First-principles data

Within DFT-PBEsol, ZrBrCl (space group P4/nmm, tetragonal) is found to have a calculated band gap of 0.00 eV.